First-principles data

Ir on Al's site in Al7BN8 [Cm] (an ordered alloy, on the 4b site with 4 N neighbours at a mean 1.90 Å) was studied in DD-RSH-CAM, where its ZPL for capture of a valence-band hole (initial charge state -1) equals 3.23 eV, its relaxation energy for hole capture in charge state -1 equals 0.90 eV, its average phonon energy for hole capture in charge state -1 equals 71 meV, its classical activation barrier to radiationless hole capture at a centre of charge -1 equals 1.50 eV, its peak photon energy emitted if hole capture by the -1 charge state is radiative equals 2.33 eV and its emission bandwidth at 300 K for hole capture by a center of charge -1 equals 0.64 eV.